Calculated properties

bare Ru(0001), ordered monolayer of the thiol C7H8S (R-SH → RS* + ½ H2, R = benzyl), 4.54 molecules per nm², 2 per cell | BEEF-vdW on rev-vdW-DF2 geometries (remark: this kind of calculation missed its lab check; such changes were mostly too negative) | work function difference (coated minus uncoated) -1.61 eV
bare (101) surface of anatase TiO2, ordered monolayer of the thiol C11H22S (R-SH → RS* + H*, R = undec-10-enyl, H* on a surface anion), Γ = 5.17 molecules nm⁻², 2/cell | rev-vdW-DF2 (remark: this kind of calculation missed its lab check; such changes were mostly too negative; protons moved, so the layer isn't quite the equation's product) | coating-induced work function change Δφ from the vacuum level shift under flat-band conditions -1.06 eV
(110) face of bare tungsten, ordered monolayer of the carboxylic acid C9H18O2 (R-COOH → RCOO* + ½ H2, R = octyl), Γ = 3.54 molecules nm⁻², 1/cell | optB88-vdW on rev-vdW-DF2 geometries (remark: this kind of calculation missed its lab check; such changes were mostly too negative; noisy by about 0.05 eV; a carboxylate has bent over, and binds through its carbon too) | work function difference (coated minus uncoated) -1.01 eV
bare (100)-oriented TiN surface, ordered monolayer of the phosphonic acid C18H39O3P (R-PO(OH)2 → RPO3* + H2, R = octadecyl), Γ = 3.2 molecules nm⁻², 2/cell | optB88-vdW on rev-vdW-DF2 geometries (remark: this kind of calculation missed its lab check; such changes were mostly too negative; noisy by about 0.05 eV) | work function difference (coated minus uncoated) 0.76 eV
bare (111)-oriented Cu2O surface, ordered monolayer of the phosphonic acid C6H6F9O3P (R-PO(OH)2 → RPO3H* + H*, R = 1H,1H,2H,2H-perfluorohexyl, H* on a surface anion), Γ = 1.61 molecules nm⁻², 1/cell | BEEF-vdW on rev-vdW-DF2 geometries (remark: this kind of calculation missed its lab check; such changes were mostly too negative; a non-stoichiometric surface may be more stable; protons moved, so the layer isn't quite the equation's product; includes a rearrangement of the surface) | coating-induced work function change Δφ from the vacuum level shift under flat-band conditions -0.86 eV
(-111) face of bare monoclinic HfO2, ordered monolayer of the thiol C7H8S (R-SH → RS* + H*, R = benzyl, H* on a surface anion), Γ = 4.58 molecules nm⁻², 2/cell | BEEF-vdW on rev-vdW-DF2 geometries (remark: this kind of calculation missed its lab check; such changes were mostly too negative; protons moved, so the layer isn't quite the equation's product) | coating-induced work function change Δφ from the vacuum level shift under flat-band conditions -0.75 eV
(111) face of bare copper, ordered monolayer of the carboxylic acid C13H23F3O2 (R-COOH → RCOO* + ½ H2, R = 12,12,12-trifluorododecyl), Γ = 3.04 molecules nm⁻², 1/cell | BEEF-vdW on rev-vdW-DF2 geometries (remark: this kind of calculation missed its lab check; such changes were mostly too negative) | work function difference (coated minus uncoated) -0.10 eV
hydroxylated α-Al2O3(0001) surface with 15.3 bridging OH groups per nm², ordered monolayer of the aminosilane C6H17NSi (O-H* + R-SiMe2(NMe2) → O-SiMe2R* + HNMe2, R = ethyl), Γ = 2.04 molecules nm⁻², 2/cell | r²SCAN+rVV10 on rev-vdW-DF2 geometries (remark: this kind of calculation missed its lab check; such changes were mostly too negative) | coating-induced work function change Δφ from the vacuum level shift under flat-band conditions 0.30 eV
bare monoclinic WO3(001), ordered monolayer of the thiol C6H6S (R-SH → RS* + H*, R = phenyl, H* on a surface anion), 3.69 molecules per nm², 2 per cell | optB88-vdW on rev-vdW-DF2 geometries (remark: this kind of calculation missed its lab check; such changes were mostly too negative; protons moved, so the layer isn't quite the equation's product) | coating-induced work function change Δφ from the vacuum level shift under flat-band conditions -1.82 eV